| Crystal | Symmetry | Case | Method | Lattice constant a [Å] | Lattice constant b [Å] | Lattice constant c [Å] | Density [g/cm³] | Mean distance to the nearest neighbour [Å] | Shortest distance from As to its first shell of neighbours [Å] |
|---|---|---|---|---|---|---|---|---|---|
| monoclinic GaIn4P4As | Cm, monoclinic | +1% isotropic strain within the (001) plane | DFT (PBEsol) | 21.66 | 4.160 | 5.766 | 4.833 | 2.490 | 2.602 |